Computed values

Hf3Zr3N (space group R3) / PBEsol, fully quasi-harmonic / fully quasi-harmonic average linear thermal expansivity at 300 K using the PBEsol functional: 6.6 ×10⁻⁶ K⁻¹